Task: estimate the DFT-PBEsol result for a dilute solid solution of thallium in copper held at 100 °C and −1.5 GPa (remark: positive pressure is hydrostatic tension).
Answer: solute–vacancy binding energy 0.418 eV, activation energy for vacancy–solute exchange 0.299 eV and ΔV_rel(solute) 11.5 Å^3